orthorhombic intermetallic LuMnFe₂Be₂ (Cmmm) by PBE → maximum atomic magnetic moment μ_max 2.25 μB, net magnetization 0.70 T, magnitude of the spin polarisation P at the Fermi energy 12 %, E(lowest non-FM order) − E(FM) 6 meV per magnetic atom
orthorhombic sodium lithium hydride NaLi₂H₃ (Immm), gap: HSE06, wavelength: 589, thickness: 500 by r2SCAN with independent particles and HSE06's gap, at 589 nm → refractive index at 589 nm (for photon energies below the direct gap) 1.82, birefringence at 589 nm (if below the direct band gap) 0.033
Al4SiC4 (I4/m) by r2SCAN → ΔH_f 0.04 eV per atom
AcAu2In (Fm-3m) by r2SCAN → ΔH_f -0.71 eV per atom
La2Ni2CuBi4 (P4mm), no spin by r2SCAN+rVV10 → ΔH_f -0.50 eV per atom
Ca3Rh2H9 (P-3m1) by r2SCAN → r2SCAN resistivity of a square wire of width 8 nm at room temperature 71.8 micro-ohm cm
tetragonal intermetallic MgIrAl₂ (P4₂/mnm) by r2SCAN → ρ_calc 6.27 g cm⁻³, signed distance to the hull of all other phases (positive above) 47 meV/atom, atomization energy per atom 4.64 eV per atom, DOS at the Fermi level 0.23 per eV per atom
orthorhombic barium calcium titanium oxide BaCaTi₂O₆ (Pmc2₁) by r2SCAN+rVV10 → ΔH_f -3.47 eV per atom